DFT results

At the SCAN level, Sn4S6TeSe (R3m) shows an electron effective mass m* of 0.38 m₀. At the RPBE level, a sheet of Al<sub>2</sub>SSe (remark: doubtful) shows an electron effective mass m* of 0.55 m₀. At the PBE+D3 level, a sheet of rhombohedral bismuth telluride (Bi<sub>2</sub>Te<sub>3</sub>) (R-3m) (3-layer stack) shows an electron effective mass m* of 0.08 m₀. At the DFT-PBEsol level, orthorhombic N<sub>2</sub>OTi<sub>2</sub> (Cmc2<sub>1</sub>) shows an electron effective mass m* of 0.91 m₀. At the PBE+U level, orthorhombic Cu<sub>2</sub>O<sub>8</sub>SSe (Amm2) shows an electron effective mass m* of 0.83 m₀. According to DFT (r2SCAN), rhombohedral AlGa<sub>3</sub>InP<sub>5</sub> (R3m) (remark: doubtful) has an electron effective mass m* of 0.32 m₀. At the DFT (r2SCAN) level, rhombohedral AlO<sub>4</sub>ScZn (R3m) shows an electron effective mass m* of 0.43 m₀. At the rev-vdW-DF2 level, a sheet of monoclinic BiGe<sub>2</sub>Sb<sub>3</sub>Te<sub>8</sub> (Pm) (1L nanosheet) shows an electron effective mass m* of 0.09 m₀. According to DFT-PBEsol, monoclinic HgMg<sub>5</sub>SSe<sub>5</sub> (Cm) has an electron effective mass m* of 0.16 m₀. At the revTPSS level, a sheet of Pb<sub>8</sub>S<sub>7</sub>Se shows an electron effective mass m* of 0.16 m₀. At the DFT-PBEsol level, MgZnCd2O4 (Pm) shows an electron effective mass m* of 0.13 m₀. According to optB88-vdW, orthorhombic MoSe<sub>3</sub>TeW (Pmc2<sub>1</sub>) has an electron effective mass m* of 0.92 m₀.